r2SCAN+rVV10 run on hexagonal Ba1 Hg1 O2 in P6₃22 finished: net moment = 0.00 μB per atom
GGA-PBEsol run on orthorhombic Al1 Lu1 O3 in Pnma finished: density = 8.39 g/cm³, energy above competing phases = -9 meV/atom [measured: density 8.34 g/cm³ (perovskite, single crystal)]
r²SCAN run on tetragonal Ir6 Y7 in I4/mmm, without spin polarization finished: energy of formation = -0.82 eV per atom
r2SCAN+rVV10 run on rhombohedral Bi6 Cs2 Pb5 Ti9 in R3m finished: volume = 27.0 Å³ per atom
HSE06+D3 run on rhombohedral I3 In1 Mg1 in R3̄ finished: volume = 37.1 Å³ per atom
r²SCAN run on orthorhombic O12 V3 W2 in Pbcn finished: energy of formation = -2.42 eV per atom
r²SCAN run on orthorhombic Ni1 Pt2 Zr3 in Cmcm, neutral Ni vacancy, Ni-rich finished: defect formation energy = 2.16 eV
r²SCAN run on monoclinic F8 Ga4 H3 O4 Rb1 in Cm, (201̄) surface finished: surface energy = 0.55 J/m²
r2SCAN+rVV10 run on rhombohedral ordered Sn₀.₅Si₀.₅F₃ in R3̄, (112̄6) surface finished: surface energy = 0.29 J/m²
r²SCAN run on tetragonal Ba4 Cu5 O14 Sb1 Sm2 in P4/mbm, (101) surface finished: work function = 4.30 eV
r2SCAN+U run on triclinic Ag1 Br36 Rb12 U5 in P1̄ finished: energy of formation = -1.71 eV per atom
r2SCAN+U run on monoclinic O6 Sr1 W2 in C2/m finished: calculated band gap = 1.92 eV
r²SCAN run on trigonal N4 Si2 Ti1 in P3̄m1 finished: bulk modulus = 103 GPa
the study of a defect (r2SCAN, against HSE06's band edges) run on orthorhombic Al3 K1 O5 in P2₁2₁2₁, H interstitial finished: defect's formation energy in mid-gap, under the growth that favours it = 0.83 eV
r2SCANh run on triclinic Ag6 Au1 F36 Mn5 in P1̄ (remark: the magnetic order is undecided) finished: net moment = 0.21 μB per atom
r2SCAN, of the electrons alone, at long wavelengths run on LuYAl2O6 in Pmn21 finished: refractive index = 1.958, birefringence = 0.033